Calculated properties

- La2Ir4AuSn3 (P-4m2): r²SCAN orbital-resolved DOS at EF for La 5d (eV⁻¹ per La atom) 0.53, orbital-resolved DOS at EF for La 4f (eV⁻¹ per La atom) 0.099, orbital-resolved DOS at EF for Ir 5d (eV⁻¹ per Ir atom) 0.49, orbital-resolved DOS at EF for Au 5d (eV⁻¹ per Au atom) 0.15, orbital-resolved DOS at EF for Sn 5s (eV⁻¹ per Sn atom) 0.076, orbital-resolved DOS at EF for Sn 5p (eV⁻¹ per Sn atom) 0.34
- Au₂Sn₂Bi (No. 127): r²SCAN electronic density of states at the Fermi level N(EF) 0.43 per eV per atom
- SrNi₂In (No. 51): r²SCAN magnetic polarization J 0.033 T, DOS spin polarization at EF -14 %
- Li₂TlCeBr₆ (No. 146): r2SCAN+U electron density-of-states effective mass 39 m₀, effective density of states in the conduction band at 300 K 6.1e+21 per cm³, CB1–CB2 separation within the CBM spin channel 0.00 eV, absolute energy difference between the majority- and minority-spin conduction band edges 0.84 eV, hole DOS mass mdh 24 m₀, valence band effective density of states Nv at 300 K 2.9e+21 per cm³